Simulation summary

| formula | case | theory | remark | mean nearest-neighbor distance of O [Å] | displacement of O from the lattice site [Å] | mean nearest-neighbor distance of the replaced atom in the undoped host [Å] |
|---|---|---|---|---|---|---|
| InSb (F-43m) with O replacing 3.12% of the Sb atoms (4.5×10²⁰ cm⁻³) | periodically repeated neutral dopants, r2SCAN+rVV10 lattice constants of the pristine host, site symmetry -43m | DFT (r2SCAN) | not checked against measurements | 2.342 | 0.00 | 2.824 |